1. the reaction AlI3* → AlI2* + I* on Al-terminated γ-TiAl(110) precovered with 8.8 Cl per nm², 1.37 nm² cell: harmonic transition-state theory on r²SCAN+rVV10//rev-vdW-DF2 (remark: the same calculation in rev-vdW-DF2 missed its lab check on clean surfaces' barriers; the layer has a lower arrangement that the search missed; the surface itself rearranges; the layer rearranges into a higher form than its reference, and a lower one may exist; the search may have missed a lower arrangement of the layer; may include a further rebuilding of the surface; the layer is metastable; any barrier to entering the layer is left out; the slab's lower magnetic state isn't used; may be too fast, as any rise to the separated fragments isn't counted) log10 of the reactive sticking coefficient at 300 °C, neglecting site blocking by the layer 0.0
2. a-Al₂O₃/a-InGaZnO₄ stack, Zn atom (bonded to 3 O at 1.83 to 2.08 Å and 1 N at 2.02 Å; bonded to the added N; 0.2 Å into the amorphous InGaZnO4 from the interface) at N on O's site with added H (charge 0; 0.7 Å into the amorphous InGaZnO4 from the interface) in a stack: HSE06 ΔSCF (remark: atoms' shifts narrowly missed their lab check; one small model of the interface; includes a wider rearrangement of the stack) Zn 2p CLS vs. mean BE inside defect-free a-InGaZnO₄ 0.07 eV
3. the reactant complex of the gas-phase protolysis Cu(hfac)(vtms) + CH3OH → Cu(CH3O)(vtms) + Hhfac, singlet; Hhfac: hexafluoroacetylacetone (enol), hfac: hexafluoroacetylacetonate, vtms: vinyltrimethylsilane, SiC5H12: ωB97M-V//ωB97X-D3(BJ) (remark: not checked against measurements) 298 K enthalpy referenced to the isolated reactants -32.7 kJ mol⁻¹
4. hydroxylated (1̄11) surface of monoclinic HfO₂ (2.3 terminal OH/nm², 2.3 bridging OH/nm², 2.3 H₂O/nm²), surface O atom (bonded to H and 2 Hf, and to Ti of the adsorbate; 1.0 Å below the adsorbate-free surface's top heavy atom) beside the adsorbed product of the step O-H* + Ti(OiPr)4 → O-Ti(OiPr)3* + iPrOH, coverage = 0.76/nm2: HSE06 ΔSCF on r²SCAN+rVV10 geometries (remark: its lab check passed, but had no case like this; the product may have lower forms) O 1s binding energy (referenced to the vacuum level of the adsorbate-free surface, calibrated to one measured line) 536.63 eV, O 1s chemical shift referenced to the substrate's own O 1s line 1.90 eV
5. P21/c HfO₂ with 6.25% of the cations replaced by La and 3.12% by W, zero external stress, random alloy modelled by one Hf₂₉La₂WO₆₄ SQS: DFT-r2SCAN average low-frequency dielectric constant at constant strain 19.6, lowest principal static κ at fixed strain 15.7, middle principal static relative permittivity at fixed strain 20.3, maximum principal value of the clamped static dielectric tensor (constant strain) 22.8
6. amorphous ternary oxide containing indium and zinc in a mole ratio of 2 to 1, O atom (bonded to 2 In and 2 Zn; 2.91 Å from the defect) at interstitial H (charge -1; as a hydroxyl; nearest metals Zn at 2.4 Å, Zn at 2.5 Å, Zn at 2.5 Å, Zn at 2.6 Å and In at 3.0 Å): DFT-r2SCAN (remark: not checked against measurements; a learned potential made the glass; it may ionize in a larger cell; metals trap two of the electrons, and in HSE06 such forms are almost never as stable as charge +1; without the cell's charged background, about 0.2 eV higher per unit of positive charge; with the core hole its sign may differ) initial-state O 1s core-level binding energy shift relative to the O average in the defect-free film -0.23 eV, ΔEB(O 1s, initial state) with respect to the same site in the defect-free cell -0.10 eV
7. AlRh [#221], Ag in solid solution, chemical potentials bounded by the elemental phases or spontaneous vacancy formation, competing compounds not considered: optB86b-vdW on r²SCAN geometries (remark: the same calculation in r2SCAN missed its lab check) equilibrium activation energy for diffusion by the Al vacancy mechanism, relative to its most stable site (Rh-rich limit) 2.55 eV, activation energy for Al-vacancy-mediated diffusion at equilibrium under Al-rich conditions, referenced to the most stable site 5.30 eV
8. SiO2 on the polar faces of 4H-SiC, Si atom (bonded to 3 C at 1.85 to 1.88 Å and 1 P at 2.18 Å; bonded to the added P; 1.4 Å into the 4H-SiC from the interface at the C face (000-1) of 4H-SiC) at a C dangling bond (backed by three Si) with P in place of the C (charge 0; 0.3 Å into the 4H-SiC from the interface at the C face (000-1) of 4H-SiC) in a stack: r²SCAN ΔSCF on HSE06 geometries (remark: atoms' shifts narrowly missed their lab check; one small model of the interface; the frozen core made Si's shifts 12% too large in test molecules) Si 2p core-level shift relative to the same atom in the defect-free structure -0.13 eV
9. amorphous ternary oxide containing indium and gallium in a mole ratio of 1 to 1, Ga atom (bonded to 5 O; 2.32 Å from the defect) at interstitial H (charge -1; as a hydroxyl; nearest metals Ga at 2.3 Å, Ga at 2.6 Å, In at 2.6 Å, In at 2.9 Å and Ga at 3.1 Å): DFT-r2SCAN (remark: such values missed their lab check; a learned potential made the glass; metals trap two of the electrons, and in HSE06 such forms are almost never as stable as charge +1; includes a lasting rearrangement of the glass) ⁷¹Ga quadrupole coupling C_Q (eQV_zz/h) -30.2 MHz, electric-field-gradient (EFG) asymmetry η 0.23
10. NaCl-type AlN with 8.33% Zn and 8.33% Sn substitution on the cation sublattice, zero external stress, random alloy modelled by one Al₄₀Zn₄Sn₄N₄₈ SQS: DFT (LDA) (remark: the same calculation in r2SCAN+rVV10 missed its lab check) relative energy with respect to the wurtzite phase 296.7 meV per formula unit
11. reaction 13/6 [Al(N(CH3)2)3]2(g) + ZrCl4(g) → ZrAl3(s) + 4/3 AlCl3(g) + 13 CH3NCH2(g) + 13/2 H2(g): RPBE//rev-vdW-DF2 (remark: this method missed its lab check, putting depositions too far uphill) ΔE_rxn (electronic) 16.74 eV, Gibbs free energy of reaction at 200 °C and 1 bar partial pressure of each gas 1.15 eV, Gibbs free energy of reaction at 300 °C and 1 bar partial pressure of each gas -1.59 eV, Gibbs free energy of reaction at 400 °C and 1 bar partial pressure of each gas -4.33 eV
12. 4H-CSi, carbon-on-silicon antisite paired with magnesium substituting for silicon (C(Si)–Mg(Si)), 4H polytype, charge 0, spin 1, on the hexagonal site of Si and the quasi-cubic site of Si, about C1 symmetry, nucleus: C with 3 C at 1.42 to 1.56 Å, part of the defect, 2.72 Å from the atom with the most spin: PBEsol on HSE06 geometries (remark: the ground state is unsure) carbon-13 contact hyperfine coupling 4.67 MHz, ¹³C anisotropic hyperfine parameter b (A∥ = a + 2b) -0.43 MHz, net spin within the atom's Voronoi cell 0.000 electrons
13. Si₂W [#139], interstitial helium atom (Heᵢ), lowest-energy site, He coordinated by 4 Si: DFT-r2SCAN (remark: rough, from a coarse k-mesh) relaxation volume 7.3 Å³
14. bare (101̄0) face of AlN, Co atom (in C12H10Co2O6; bonded to 6 C) of reacted dicobalt hexacarbonyl tert-butylacetylene (rearranged), coverage = 0.59/nm2: r²SCAN ΔSCF on r²SCAN+rVV10 geometries (remark: not checked against measurements; other products may be lower; less sure for a transition metal in a compound) initial-state part of the Co 2p3/2 shift (relative to Co bonded to 5 C and Co in gaseous CCTBA) 0.09 eV
15. In₂O₃ in the amorphous state, O atom (bonded to 4 In; 3.77 Å from the defect) at an O vacancy holding two H (charge +2; as one H on metal and a hydroxyl; the missing O was bonded to 4 In; nearest metals In at 2.1 Å, In at 2.1 Å, In at 2.4 Å, In at 2.6 Å and In at 3.5 Å): DFT-r2SCAN (remark: not checked against measurements; a learned potential made the glass; without the cell's charged background, about 0.2 eV higher per unit of positive charge; with the core hole its sign may differ) initial-state O 1s core-level binding energy shift relative to the O average in the defect-free film -0.07 eV, ΔEB(O 1s, initial state) with respect to the same site in the defect-free cell 0.07 eV
16. amorphous SiO₂ with a surface OH density of 4.1 nm⁻², band of the N-C stretch of CH3 bonded to N (mixed with the N-C stretch of CH2 bonded to C and N; the higher in wavenumber of 2 such; one mode per cell) at the reacting site before the step (O)2Hf(NEtMe)2* + H2O → (O)2Hf(NEtMe)(OH)* + HNEtMe (earlier: Hf(NEtMe)4 binds at O-H and loses NEtMe as HNEtMe, then the grafted group loses NEtMe as HNEtMe to another O-H), cell area 1.5 nm²: DFT-PBEsol (remark: such values missed their lab check in r2SCAN+rVV10; one small patch, and a learned potential made the glass) harmonic wavenumber 1163 cm⁻¹
17. an extra Ta atom in hydrogenated amorphous silicon carbonitride (SiCN:H) with 39% H, charge +1, Fermi level at mid-gap, mean over cells' lowest sites: DFT-r2SCAN (remark: not checked against measurements; the glass is a bond-switching model) E_sol vs. bulk Ta 2.16 eV, solution energy referenced to the isolated Ta atom -5.76 eV
18. amorphous ternary oxide containing gallium and zinc in a mole ratio of 1 to 5, Zn atom (neighbours O at 1.94, 1.97, 2.01 and 2.03 Å; nearest metal Zn at 2.81 Å), quenched structure 5, no defects: LAK ΔSCF on r²SCAN geometries (remark: not checked against measurements; a learned potential made the glass) Zn 2p BE shift vs. mean Zn BE of the defect-free film 0.15 eV
19. phosphosilicate glass with one P to eight Si (modelled as Si32P4O74), reaction P-O + H2S → P-SH + H-O of one molecule with one P-O bond, mean over 3 typical bonds: r²SCAN+rVV10 (remark: this method missed its lab check on reaction energies; the glass is a bond-switching model) E(product) − E(empty glass) − E(free molecule) 0.91 eV
20. an uncharged 180° domain wall in a CuInP2S6-type monolayer of CuAlP2Se6, started between two rows of mobile ions, two walls per 2 cells: DFT (LDA) (remark: not checked against measurements; the wall may be at a saddle, and functionals differ widely) domain wall formation energy (< 0 when stripe domains are lower in energy) -12.42 meV/Å, maximum polar displacement between domain walls normalized to the single-domain value 1.18
21. bare Cu(111) surface, C atom (bonded to H and 2 C, and to Cu of the surface; one of 3 alike) of intact adsorbed (1,3-cyclohexadiene)(methylcyclopentadienyl)iridium, coverage = 0.67/nm2: r²SCAN ΔSCF on r²SCAN+rVV10 geometries (remark: not checked against measurements; partly dissociated, with a bond stretched by over 18%) core-level C 1s binding-energy shift (relative to C bonded to H, 2 C and Ir in gaseous Ir(MeCp)(chd), a mean over 3 such atoms, after adding the adsorbate-free surface's work function) -1.30 eV, initial-state part of the C 1s shift (relative to C bonded to H, 2 C and Ir in gaseous Ir(MeCp)(chd), a mean over 3 such atoms, after adding the adsorbate-free surface's work function) 1.16 eV, final-state (screening) part of the C 1s shift (relative to C bonded to H, 2 C and Ir in gaseous Ir(MeCp)(chd), a mean over 3 such atoms, after adding the adsorbate-free surface's work function) -2.46 eV
22. amorphous ternary oxide containing gallium and zinc in a mole ratio of 1 to 2, O atom (bonded to 3 Ga and 1 Zn; 2.91 Å from the defect) at an O vacancy (charge +2; the missing O was bonded to 2 Ga and 1 Zn; nearest metals Zn at 2.8 Å, Ga at 2.9 Å, Ga at 3.0 Å, Zn at 3.0 Å and Ga at 3.3 Å): HSE06 on r²SCAN geometries (remark: such values missed their lab check; a learned potential made the glass; includes a lasting rearrangement of the glass) ¹⁷O quadrupolar coupling constant C_Q -2.26 MHz
23. the reaction HI* → H* + I* on Si-terminated MnP-type RhSi(011) (axes b < a < c) precovered with 8.8 I per nm², 1.58 nm² cell: harmonic transition-state theory on rev-vdW-DF2 (remark: this method missed its lab check on clean surfaces' barriers; the barrier may be too high, as the path starts above the reactants' lowest state; the barrier may be too low, as DFT didn't follow the whole path) log10 of the forward rate constant in s⁻¹ at 200 °C 1.5, log10 of the forward rate constant in s⁻¹ at 300 °C 3.3, log10 of the forward rate constant in s⁻¹ at 400 °C 4.5, log10 of the reactive sticking coefficient at 300 °C, neglecting site blocking by the layer -8.8
24. reaction intermediate of IrCl(CO)₃(g) + SiHCl₃(g) → Ir(SiCl₃)(CO)₃(g) + HCl(g), spin singlet, Ir-Cl retained and Ir-Si formed, other reacting bonds absent: ωB97X-D3(BJ) entropy with respect to the infinitely separated reactants (298 K, 1 bar) -172.6 J/(mol K), internuclear distance R(Ir–H) of the additional bond between the two reactant fragments 1.61 Å, Mayer bond order of the additional Ir–H bond between the two reactants 0.78, internuclear distance R(Cl–Si) of the additional bond between the two reactant fragments 4.76 Å, Mayer bond order of the additional Cl–Si bond between the two reactants 0.13, sum of Hirshfeld atomic charges Σq over the fragment from reactant 1 0.18 e
25. rutile O₂Sn, niobium substituting for tin paired with a tin vacancy (Nb(Sn)–V(Sn)), charge -2, spin 1/2, about C1 symmetry, nucleus: Sn with 6 O at 1.94 to 2.10 Å, 4.73 Å from the atom with the most spin: PBEsol on HSE06 geometries net spin within the atom's Voronoi cell 0.000 electrons
26. clean tungsten (110) surface, ordered monolayer of the phosphonic acid C7H9O3P (R-PO(OH)2 → RPO3H* + ½ H2, R = benzyl), areal density 3.54 nm⁻², 1-molecule supercell: BEEF-vdW on rev-vdW-DF2 geometries (remark: not checked against measurements) monolayer formation energy per molecule from the uncoated substrate and the vapor (negative values favorable) -2.41 eV, work function of the bare surface 5.05 eV
27. (010)-oriented monoclinic HfO₂ between two (001)-oriented TiN electrodes, Ti atom (bonded to 5 N at 2.02 to 2.17 Å and 1 O at 2.18 Å; bonded to the added O; 4.2 Å into the electrode from the electrode's outer plane) at O on N's site (4.2 Å into the electrode from the electrode's outer plane) in a stack: PBEsol ΔSCF on r²SCAN geometries (remark: atoms' shifts narrowly missed their lab check; one small model of the interface; the stack has a lower, rebuilt form) Ti 2p core-level shift relative to the same atom in the defect-free structure -0.01 eV, Ti 2p core-level shift in the initial-state approximation, with respect to the same atom in the absence of the defect 0.03 eV, core-hole screening contribution to the Ti 2p shift with respect to the same atom in the absence of the defect -0.04 eV
28. SiHCl₃ on the bare palladium (111) surface, coverage 0.95 per nm², reacted: split into SiCl3 (on Pd) and H (on Pd), 1 Si-H bond opened: vdW-DF2 (remark: the same calculation in r2SCAN+rVV10 missed its lab check; other products may be lower) reactive adsorption energy E_ads vs. gas-phase adsorbate (more negative = stronger binding) -1.11 eV
29. amorphous ternary oxide containing gallium and zinc in a mole ratio of 5 to 1, O atom (bonded to 3 Ga; 3.16 Å from the defect) at an O vacancy holding one H (charge -1; as H on metal; the missing O was bonded to 2 Ga and 1 Zn; nearest metals Ga at 1.6 Å, Ga at 1.6 Å, Zn at 2.3 Å, Ga at 2.9 Å and Ga at 3.1 Å): DFT-r2SCAN (remark: such values missed their lab check; a learned potential made the glass; metals trap two of the electrons) ¹⁷O quadrupolar coupling constant C_Q 5.18 MHz, electric-field-gradient (EFG) asymmetry η 0.77
30. interstitial H near the interface of amorphous Al2O3 on ZnO(11-20), 4.2 Å into the amorphous Al2O3 from interface 2, bonded to 1 O at charge +1, bonded to 1 Al at charge -1: DFT-HSE06 (remark: one site in one model; shallow levels aren't counted; includes a wider rearrangement of the stack) stable charge state across the ZnO band gap 1 e
31. cation-codoped polar orthorhombic HfO₂ containing Mg (6.25% of cation sites) and Nb (12.5% of cation sites), no applied stress, one quasirandom Hf₂₆Nb₄Mg₂O₆₄ supercell, single-domain homogeneous reversal, Pbcm-mediated, O crossing from one side of the cation planes to the other: DFT-r2SCAN (remark: not checked against measurements) ferroelectric switching energy barrier 171.2 meV per formula unit, energy of the switched state referenced to the as-built state, dopants staying on the same sites 4.6 meV per formula unit, Ps = ΔP/2 along the c axis 71.5 μC/cm²
32. the reaction Hf(NH2)(Cp)* → HfCp(NH)* + H* on Hf/N-terminated HfN(100): rev-vdW-DF2 (remark: the barrier may be too low, as DFT didn't follow the whole path) N-H bond length in the transition state (breaking bond) 1.40 Å, transition-state imaginary-mode wavenumber with immobile slab atoms, sign dropped 1322 cm⁻¹, net atomic Bader charges summed over the adsorbate in the transition state -0.30 e, zero-point energy contribution to the forward activation barrier -0.15 eV